DFT results

Q: What does r2SCAN ΔSCF on r2SCAN+rVV10 geometries give for a surface Mo atom (bonded to O and 10 Mo, and to C of the adsorbate; 0.9 Å below the adsorbate-free surface's top heavy atom) beside intact adsorbed AlMe3 on Mo(110) with half a monolayer of O adsorbed at three-fold hollows in a (2×1) pattern (coverage 0.89 per nm²) (remark: its lab check passed, but had no case like this; at best metastable, as a reacted form is lower)?
A: The Fermi-referenced Mo 3d5/2 XPS binding energy calibrated to a single measured peak is 228.17 eV, the XPS chemical shift of Mo 3d5/2 from the substrate component is 0.28 eV, the Mo 3d5/2 initial-state shift vs. the substrate line is 0.43 eV and the final-state term of ΔE_B(Mo 3d5/2) relative to the substrate peak is -0.15 eV.

Task: estimate the HSE06-D3(BJ)//r2SCAN+rVV10 result for the reaction O-H* + MoCl5 → O-MoCl4* + HCl at a full inhibitor layer of aniline (bound by aniline + OH* → C6H6N* + H2O; 3.9 per nm²), less one molecule per cell, on amorphous Ta2O5 with 4.7 OH per nm² (1.27 nm² cell) (remark: not checked against measurements; one patch of a glass that a learned potential made; the adsorbed precursor is ionized, so this holds only at about one per cell; the slab has a lower form).
Answer: reaction barrier from the adsorbed state 0.71 eV

Q: What does r2SCAN give for a single Al self-diffusion hop by the vacancy mechanism in Al3Pd2 (space group P-3m1, No. 164) (2.86 Å jump with fractional vector 0.33, 0.67, -0.29, from the 2d Al site to an equivalent one) (remark: not checked against measurements)?
A: The activation barrier for the jump is 0.78 eV.

Task: estimate the PBEsol result for a single silver adatom on the clean (100) surface of germanium with a p(2×2) buckled-dimer reconstruction (unreacted with the surface) (remark: the same calculation in r2SCAN+rVV10 missed its lab check; may include a change of the surface itself).
Answer: adsorption energy relative to the isolated gas-phase atom (positive = exothermic) 2.13 eV

Task: estimate the DD-r2SCAN result for Te_O in baddeleyite (zirconium(IV) oxide) (on the O site with 4 Zr neighbours at a mean 2.21 Å, net spin 0 μB at charge +4 and 1 μB at charge +3) (remark: it has rearranged away from the named sites; one charge is never the lowest (negative U); an unsure charge correction; such values missed their lab check).
Answer: emission FWHM at 0 K for electron capture in charge state +4 0.50 eV

Task: estimate the B2GP-PLYP-D3(BJ)//ωB97X-D3(BJ) result for the gas-phase dissociative electron attachment e⁻ + ZrCl2(OtBu) → ZrCl2 + OtBu⁻ (remark: not checked against measurements).
Answer: thermochemical threshold at 0 K 3.73 eV

Task: estimate the optB88-vdW//rev-vdW-DF2 result for Al(CH3CH(CH2)CH3)(iPr-amd) adsorbed on Al/Co-terminated CoAl(110) (iPr-amd: N,N'-diisopropylacetamidinate) (remark: the same calculation in rev-vdW-DF2 missed its lab check).
Answer: energy of formation from Al(s), CH4(g), NH3(g) and H2(g) 5.58 eV

Q: What does transition-state theory with Eckart tunneling on ωB97M-V//ωB97X-D3(BJ) give for the gas-phase silylation SiH3N(CH3)2 + SiH2Cl2 → CH3N(CH3)SiH2SiHCl2 + H2 (remark: not checked against measurements)?
A: The log10 of the high-pressure-limit rate constant (cm³ molecule⁻¹ s⁻¹) at 100 °C is -46.4, the log10 of the high-pressure-limit rate constant (cm³ molecule⁻¹ s⁻¹) at 200 °C is -39.9, the log10 of the high-pressure-limit rate constant (cm³ molecule⁻¹ s⁻¹) at 300 °C is -35.6 and the log10 of the high-pressure-limit rate constant (cm³ molecule⁻¹ s⁻¹) at 400 °C is -32.5.